First-principles data

Q: What does HSE06 at r2SCAN's lattice give for O-site C neighboring Hf-site Ba (C_O–Ba_Hf) in monoclinic hafnia [P2₁/c] (charge state +2, 3-fold coordinated O site, C1 symmetry) (remark: the structure may be metastable in r2SCAN)?
A: The interatomic distance d_C–O from the defect C, averaged over 2 adjacent O atoms is 1.302 angstrom.

Task: estimate the HSE06 at r2SCAN's lattice result for Al-site Ca neighboring Al-site C (Ca_Al–C_Al) in alpha-aluminum oxide [R-3c] (q = 0, point group C1).
Answer: interatomic distance d_C–O from the defect C, averaged over 2 adjacent O atoms 1.264 angstrom

Task: estimate the PBEsol at r2SCAN's lattice result for Ga-site Mg neighboring O-site C (Mg_Ga–C_O) in beta-gallium(III) oxide (+2 charge state, on 6-fold gallium and 3-fold oxygen sites, in C1 symmetry).
Answer: interatomic distance d_C–O from the defect C, averaged over 2 adjacent O atoms 1.388 angstrom

Q: What does RPBE at r2SCAN's lattice give for O-site C neighboring Zr-site Al (C_O–Al_Zr) in monoclinic zirconium dioxide (charge state +3, 3-fold coordinated O site, C1 symmetry)?
A: The interatomic distance d_C–O from the defect C, averaged over 2 adjacent O atoms is 1.297 angstrom and the interatomic distance d_Al–O from the defect Al, averaged over 2 adjacent O atoms is 1.853 angstrom.

Q: What does HSE06 at r2SCAN's lattice give for In-site Zn neighboring O-site C (Zn_In–C_O) in cubic indium(III) oxide (q = +3, point group C1)?
A: The interatomic distance d_C–O from the defect C, averaged over 2 adjacent O atoms is 1.278 angstrom.